r2SCAN+rVV10 with HSE06 band edges predicts that hexagonal NbN(101̄0) on BaSiO₃(001) (remark: this method failed a lab check: a barrier's change between two metals on one substrate) has an n-type SBH of 2.93 eV and a p-type SBH of 3.53 eV.
r2SCAN+rVV10 gives P63/mmc Zr2InN(0001) on P-6m2 WC(11-20) a work of interfacial separation of 4.95 J/m2, a smallest cross-interface atomic separation of 2.19 Å and a work function of Zr₂InN minus that of WC of -0.210 eV.
r2SCAN predicts that Sn₃Nb/a-Al₂O₃ (remark: a learned potential made the glass; this method failed a lab check: effective work function on HfO₂) has an effective metal work function of 4.26 eV.
HSE06 with spin–orbit coupling predicts that the junction between Zn₀.₈₁₂₅Mg₀.₁₈₇₅Se₀.₁₈₇₅Te₀.₈₁₂₅ and Hg₀.₅Mg₀.₅S₀.₁₂₅Se₀.₈₇₅ grown on InP(001) has a conduction band offset ΔEc (positive if lower in Zn₀.₈₁₂₅Mg₀.₁₈₇₅Se₀.₁₈₇₅Te₀.₈₁₂₅) of -1.29 eV, a valence band offset ΔEv (positive if lower in Hg₀.₅Mg₀.₅S₀.₁₂₅Se₀.₈₇₅) of 0.711 eV, a calculated energy gap of Zn₀.₈₁₂₅Mg₀.₁₈₇₅Se₀.₁₈₇₅Te₀.₈₁₂₅ of 2.00 eV and a calculated energy gap of Hg₀.₅Mg₀.₅S₀.₁₂₅Se₀.₈₇₅ of 1.42 eV.
r2SCAN+rVV10 gives Cmcm TiSi2(021) on P63/m PrBr3(10-10) a smallest cross-interface atomic separation of 2.74 Å and an interfacial dipole energy of 0.632 eV.
r2SCAN+rVV10 with HSE06 band edges gives Fm-3m Ag(100) on C2/c Y2SiO5(10-1) (remark: this method failed a lab check: a barrier's change between two metals on one substrate) an n-type SBH of 2.62 eV and a p-type SBH of 3.94 eV.
r2SCAN+rVV10 predicts that Ga₂Te₅(101) on a CuGaSe₂(110) substrate has a work of interfacial separation of 0.726 J/m2, a smallest cross-interface atomic separation of 2.44 Å and an interfacial dipole energy of -0.208 eV.
r2SCAN+rVV10 with HSE06 band edges predicts that Ag₃Sn(001) on Ca₄Sb₂O(001) (remark: this method failed a lab check: a barrier's change between two metals on one substrate) has an n-type SBH of 0.741 eV and a p-type SBH of 0.624 eV.
r2SCAN+rVV10 predicts that Ag(110) on a PdTe(101̄0) substrate has a work of interfacial separation of 1.60 J/m2, a smallest cross-interface atomic separation of 2.85 Å and a work function of Ag minus that of PdTe of -0.718 eV.
r2SCAN+rVV10 with HSE06 band edges predicts that SnO on WSSe (remark: this method failed a lab check: barrier for holes) has a valence band offset ΔEv (positive if lower in SnO) of 0.902 eV.
r2SCAN+rVV10 predicts that P4mm BaTiO3(110) on F-43m BP(110) has a work of interfacial separation of 1.55 J/m2, a smallest cross-interface atomic separation of 1.45 Å and an interfacial dipole energy of -1.83 eV.
r2SCAN+rVV10 gives Fm-3m SrO(100) on P4/mbm RbAlF4(001) a work of interfacial separation of 0.283 J/m2, a smallest cross-interface atomic separation of 2.80 Å and an interfacial dipole energy of 0.817 eV.